First-principles data

LDA gives L10 PtPd in P4/mmm, No. 123 (on the lattice of MnPd) a density of electronic states g(E) within roughly 0.4 eV on either side of the Fermi level of 1.119 states/eV per atom.
PBEsol predicts that Ba2CoO3 in Immm, No. 71 has a density of electronic states g(E) within roughly 0.4 eV on either side of the Fermi level of 0.570 states/eV per atom, a spin polarization around the Fermi energy of -79.58 %, a maximum zone-centre vibrational frequency of the computational cell of 468.0 cm-1 and a maximum site-projected spin moment of 1.299 μB.
r2SCAN+rVV10 gives Mg2CoZn2Cu in C2/m, No. 12 a density of electronic states g(E) within roughly 0.4 eV on either side of the Fermi level of 0.431 states/eV per atom and an enthalpy of mixing ΔH_mix from the R-3m end members Mg2CoZn3 and Mg2CoCu3 of -28.95 meV/atom.
PBEsol predicts that BaSrCuO2Se in I4/mmm, No. 139 (+1.5% biaxial strain in the (001) plane) has a density of electronic states g(E) within roughly 0.4 eV on either side of the Fermi level of 0.389 states/eV per atom, an E(ε) − E(0) of 5.266 meV/atom and a mean in-plane stress (negative in compression) of 2.889 GPa.
r²SCAN gives NbPtSi in Pnma (on the lattice of HfPtSi) a density of electronic states g(E) within roughly 0.4 eV on either side of the Fermi level of 0.549 states/eV per atom.
OFR2 gives HfTi3Ga4Sb4 in I4mm, No. 107 a density of electronic states g(E) within roughly 0.4 eV on either side of the Fermi level of 0.770 states/eV per atom.
optB88-vdW predicts that Ba2SrLa3Ca6 in I4mm, No. 107 (remark: doubtful: it relaxed to a cell whose proportions differ from the given one's by over 8%) has a density of electronic states g(E) within roughly 0.4 eV on either side of the Fermi level of 1.417 states/eV per atom and an enthalpy of mixing ΔH_mix from the P4/mmm end members BaSr2Ca3 and BaLa2Ca3 of 8.276 meV/atom.
r²SCAN gives Sr6Mg3Zn2Cu in Cmmm, No. 65 a density of electronic states g(E) within roughly 0.4 eV on either side of the Fermi level of 0.776 states/eV per atom, a maximum zone-centre vibrational frequency of the computational cell of 166.8 cm-1 and an enthalpy of mixing ΔH_mix from the P4/mmm end members Sr2MgZn and Sr2MgCu of 2.609 meV/atom.
PBEsol gives Ti4TaV3Mn2 in Amm2, No. 38 a density of electronic states g(E) within roughly 0.4 eV on either side of the Fermi level of 1.500 states/eV per atom and a maximum zone-centre vibrational frequency of the computational cell of 303.2 cm-1.
HSEsol gives V3Mo2 in Fmmm a density of electronic states g(E) within roughly 0.4 eV on either side of the Fermi level of 0.815 states/eV per atom.
rev-vdW-DF2 predicts that ordered Si0.5Ge0.5 in I2_13, No. 199 (on the lattice of SiSn) has a density of electronic states g(E) within roughly 0.4 eV on either side of the Fermi level of 0.206 states/eV per atom.
HSE06 predicts that Hf6Nb2CrIn3 in Cmmm, No. 65 has a density of electronic states g(E) within roughly 0.4 eV on either side of the Fermi level of 0.552 states/eV per atom.
SOGGA11 gives Ge2Se in P2_1/m, No. 11 a density of electronic states g(E) within roughly 0.4 eV on either side of the Fermi level of 0.131 states/eV per atom.
r²SCAN gives Mg3HfZr5 in Cm, No. 8 a density of electronic states g(E) within roughly 0.4 eV on either side of the Fermi level of 0.711 states/eV per atom, a polycrystalline shear modulus in the Voigt-Reuss-Hill approximation of 45.87 GPa, a VRH Young's modulus of 113.8 GPa, a maximum zone-centre vibrational frequency of the computational cell of 245.3 cm-1, an enthalpy of mixing ΔH_mix from the R-3m end members MgZr2 and MgHf2 of 1.152 meV/atom and a ν_VRH of 0.241.
PBEsol predicts that V3MoS5Se3 in P3m1, No. 156 has a density of electronic states g(E) within roughly 0.4 eV on either side of the Fermi level of 0.372 states/eV per atom, a spin polarization around the Fermi energy of -18.57 % and a maximum site-projected spin moment of 0.985 μB.
BLYP gives HfZrPtTe4S2 in Cm, No. 8 a density of electronic states g(E) within roughly 0.4 eV on either side of the Fermi level of 0.344 states/eV per atom.
LDA predicts that Heusler ZrRu2Sn has a density of electronic states g(E) within roughly 0.4 eV on either side of the Fermi level of 0.214 states/eV per atom.
r²SCAN predicts that RuPt in Pmma, No. 51 (on the lattice of FePt) has a density of electronic states g(E) within roughly 0.4 eV on either side of the Fermi level of 1.357 states/eV per atom and a maximum zone-centre vibrational frequency of the computational cell of 240.4 cm-1.
TM gives BaSrNb2O6 in Fm-3m, No. 225 a density of electronic states g(E) within roughly 0.4 eV on either side of the Fermi level of 0.255 states/eV per atom.
BEEF-vdW predicts that Ti3GaC in Pm-3m has a density of electronic states g(E) within roughly 0.4 eV on either side of the Fermi level of 0.704 states/eV per atom.
HSE06 gives SnGe2C in R3m, No. 160 a density of electronic states g(E) within roughly 0.4 eV on either side of the Fermi level of 0.031 states/eV per atom.
PBEsol gives CdAu5Ag2 in Immm, No. 71 a density of electronic states g(E) within roughly 0.4 eV on either side of the Fermi level of 0.293 states/eV per atom, a maximum zone-centre vibrational frequency of the computational cell of 165.8 cm-1 and an enthalpy of mixing ΔH_mix from the Cmmm end members Au3Ag and Cd3Ag of -61.64 meV/atom.
HISS gives SrHg in Pm-3m, No. 221 a density of electronic states g(E) within roughly 0.4 eV on either side of the Fermi level of 0.572 states/eV per atom.
HSE06 predicts that CoSn in Cmcm, No. 63 has a density of electronic states g(E) within roughly 0.4 eV on either side of the Fermi level of 0.413 states/eV per atom and a maximum zone-centre vibrational frequency of the computational cell of 259.1 cm-1.
HSE06 gives FeMn3Al2 in P4/mmm a density of electronic states g(E) within roughly 0.4 eV on either side of the Fermi level of 0.340 states/eV per atom, a spin polarization around the Fermi energy of -32.82 % and a maximum site-projected spin moment of 4.012 μB.
PBEsol predicts that Zn3Ge3P3SbAs2 in Cm, No. 8 has a density of electronic states g(E) within roughly 0.4 eV on either side of the Fermi level of 0.089 states/eV per atom, a maximum zone-centre vibrational frequency of the computational cell of 372.4 cm-1 and an enthalpy of mixing ΔH_mix from the R3m end members ZnGePAs and ZnGePSb of 0.046 meV/atom.
HSE06 predicts that Co2Pt8ZnCd in I4/mmm, No. 139 (at 10 GPa) has a density of electronic states g(E) within roughly 0.4 eV on either side of the Fermi level of 0.350 states/eV per atom, a spin polarization around the Fermi energy of -4.23 % and a maximum site-projected spin moment of 2.411 μB.
PBEsol gives CaZn in Pm-3m, No. 221 a density of electronic states g(E) within roughly 0.4 eV on either side of the Fermi level of 0.666 states/eV per atom and a maximum zone-centre vibrational frequency of the computational cell of 182.6 cm-1.
LDA predicts that MoSnS3Se in C2/m, No. 12 has a density of electronic states g(E) within roughly 0.4 eV on either side of the Fermi level of 0.504 states/eV per atom.
HSE12 gives InGa4As2N2Sb in Cm, No. 8 a density of electronic states g(E) within roughly 0.4 eV on either side of the Fermi level of 0.052 states/eV per atom.
PBEsol+D3(BJ) gives Ga2AlB3N2Sb4 in Cm, No. 8 (on the lattice of Ga2AlB3N2As4) a density of electronic states g(E) within roughly 0.4 eV on either side of the Fermi level of 0.317 states/eV per atom.
PBEsol gives V2CN in Amm2, No. 38 a density of electronic states g(E) within roughly 0.4 eV on either side of the Fermi level of 0.455 states/eV per atom, a polycrystalline shear modulus in the Voigt-Reuss-Hill approximation of 133.9 GPa, a VRH Young's modulus of 347.8 GPa, a ν_VRH of 0.299, a polycrystalline longitudinal sound velocity of 9.046 km s⁻¹ and a transverse elastic wave velocity in the polycrystal of 4.846 km s⁻¹.